DFT results

2H-AlAgO2 / DFT (r2SCAN) / misfit strain for the best symmetry-preserving match to Si(111) 15.8 % / MCIA on the silicon (111) substrate for mismatch up to 2% 51 Å² / misfit strain for the best simple symmetry-preserving match to Si(111) 22.8 % / epitaxial strain on Si(111) (best simple match) 22.8 %